Computed values

| crystal | symmetry | theory | net spin moment [μB/atom] |
|---|---|---|---|
| Mg3Zr2N3 | I4/mmm, #139 | r2SCAN | 0.0 |
| CsBC2O6 | Cc, #9 | PBE | 0.0 |